According to MACE-MPA-0 (machine-learned potential), tetragonal As₂BiIn₄Sb (P4̄m2) has a volume of 33.8 Å³ per atom.
At the PBEsol level, hexagonal Fe₃In (P6₃/mmc) shows a net magnetic moment of 1.67 μB per atom.
According to r2SCAN, cubic Cr₅O₁₂Y₃ (Ia3̄d) has a volume of 11.9 Å³ per atom.
At the PET-OMat-S (machine-learned potential) level, Ru7Co3 (P-6m2) shows an elastic constant C44 of 131.2 GPa, a Poisson's ratio (Hill average) of 0.249, a longitudinal speed of sound in a polycrystal of 6.267 km/s, a transverse speed of sound in a polycrystal of 3.625 km/s and an elastic Debye temperature of 510.0 K.
According to CAM-B3LYP, monoclinic As₂O₂S₂Se (C2/c) has a theoretical band gap of 4.45 eV.
According to r2SCAN+rVV10, hexagonal Co₂Cu₃Hf₃ (P6̄2m) has a density of states within about 0.2 eV of the Fermi level of 0.725 states/eV per atom.
According to N12, monoclinic MnNi₂ (C2/m) (+0.75% uniaxial strain along [010]) has a density of states within about 0.4 eV of the Fermi level of 1.206 states/eV per atom and a largest spin moment on one atom of 2.933 μB.
According to r2SCAN, orthorhombic Cu₂Ti (Cmcm) (+0.75% uniaxial strain along [001]) has a density of states within about 0.2 eV of the Fermi level of 0.521 states/eV per atom, an energy relative to the unstrained cell of 0.567 meV/atom and a uniaxial stress, positive in tension of 1.651 GPa.
According to MS0, tetragonal HfNi₂Zn (P4/mmm) has a density of states within about 0.2 eV of the Fermi level of 0.620 states/eV per atom and a mean Fermi velocity of 4.154 10⁵ m/s.
According to OFR2, orthorhombic Pt₃V₂ (Immm) (+3% biaxial strain in the (100) plane) has a density of states within about 0.2 eV of the Fermi level of 0.843 states/eV per atom.
At the SevenNet-0+D3(BJ) (machine-learned potential) level, tetragonal BeCdGeO₄ (I4̄) shows a shear modulus (Hill average) of 41.58 GPa, a Young's modulus (Hill average) of 108.4 GPa, an elastic constant C11 of 172.0 GPa, an elastic constant C12 of 89.11 GPa, an elastic constant C13 of 69.54 GPa and an elastic constant C33 of 89.73 GPa.
At the PBEsol level, orthorhombic ordered CdS₀.₂Te₀.₈ (Imm2) shows a density of 5.715 g/cm³, a mean distance to the nearest neighbour of 2.697 Å, a lattice constant a of 4.498 Å, a lattice constant b of 22.54 Å, a lattice constant c of 6.331 Å and a mean distance from the Cd site to its 4 nearest neighbours of 2.757 Å.
According to PBEsol, CrTi2Te4 (C2/m) (spins parallel) has a lattice constant a of 14.09 Å, a lattice constant b of 3.756 Å, a lattice constant c of 6.741 Å, a density of 6.896 g/cm³ and a mean distance to the nearest neighbour of 2.698 Å.
At the vdW-DF3-opt1 level, trigonal Ge₂K₂O₇PbSr (P3) shows a volume of 17.6 Å³ per atom.
According to r2SCAN, orthorhombic AgAuGa₂Se₄ (Aem2) has a formation energy of -0.42 eV per atom.
According to LDA, orthorhombic CdSeO₄ (cadmium selenate) (Pmn2₁) (on the lattice of CdSO4) has a theoretical band gap of 2.13 eV.